Simulation summary

Q: What does PBEsol give for a ZrTiPd(1 0 1) slab (space group P4/mmm, no. 123) (12.2 Å film)?
A: The work function is 3.28 eV.